Computed values

DFT (r2SCAN) gives SrPd<sub>3</sub>Si (space group P4/nmm) a calculated bandgap of 0.00 eV. hybrid DFT (HSE06) predicts that Cr3Ga4 (space group C2/m) has a calculated bandgap of 0.00 eV.